First-principles data

Task: estimate the r²SCAN result for a (102) slab of BBaS3 (P21/c, #14).
Answer: ionisation energy 5.24 eV

Q: What does r²SCAN give for the (001) surface of SrZnCl4 (I41/a)?
A: The ionisation energy is 7.92 eV.

Task: estimate the r²SCAN result for a (0001) slab of ILaRh (P-3m1, #164).
Answer: ionisation energy 4.83 eV

Task: estimate the r²SCAN result for a (100) slab of La2O5Pd2 (P42/m, #84).
Answer: ionisation energy 4.62 eV

Q: What does r²SCAN give for a (10-1) slab of GaLiMo2O8 (P-1, #2)?
A: The ionisation energy is 8.06 eV.

Task: estimate the r2SCAN+rVV10 result for a (102) slab of AgBaFTe (P4/nmm, #129).
Answer: ionisation energy 3.88 eV

Q: What does r²SCAN give for a (010) slab of Be2CaSe3 (Cc, #9)?
A: The ionisation energy is 4.43 eV.

Task: estimate the r²SCAN result for the (100) surface of Ca3UN4 (I4/mmm).
Answer: ionisation energy 3.06 eV